Computed values

r2SCAN, harmonic run on Ca4SiTe2 (space group #122) finished: lowest optical phonon frequency ω_opt(Γ) in r2SCAN (< 0 if imaginary) = 68 1/cm, highest q = 0 phonon frequency from the analytic part of the r2SCAN dynamical matrix = 261 1/cm, r2SCAN minimum phonon frequency ω_min over cell-doubling modes (< 0 if imaginary) = 48 1/cm, largest imaginary phonon frequency (r2SCAN, given as negative, 0 if none) = 0 1/cm, highest r2SCAN phonon frequency = 296 1/cm, average phonon frequency ⟨ω⟩ calculated with r2SCAN = 143 1/cm
r2SCAN, harmonic run on AlHfF7 (space group #14) finished: lowest optical phonon frequency ω_opt(Γ) in r2SCAN (< 0 if imaginary) = 77 1/cm, highest q = 0 phonon frequency from the analytic part of the r2SCAN dynamical matrix = 750 1/cm, r2SCAN minimum phonon frequency ω_min over cell-doubling modes (< 0 if imaginary) = 58 1/cm, largest imaginary phonon frequency (r2SCAN, given as negative, 0 if none) = 0 1/cm, highest r2SCAN phonon frequency = 751 1/cm, average phonon frequency ⟨ω⟩ calculated with r2SCAN = 340 1/cm